DFT results

- methylated amorphous SiO2 (a model of SiOCH), with 2.8 Si-CH3 and 1.4 OH per nm², bis(ethylcyclopentadienyl)ruthenium adsorbed on a full inhibitor layer of pivalic acid (bound by tBuCOOH + OH* → C5H9O2* + H2O; 0.7 per nm²), 1.45 nm² cell, gas at 10 Pa: transition-state theory on ωB97M-V//r2SCAN+rVV10 (remark: not checked against measurements; one patch of a glass that a learned potential made; the slab may have a lower form; with estimated vibrations) log10 θeq of the intact molecule at 250 °C, neglecting reactions -7.0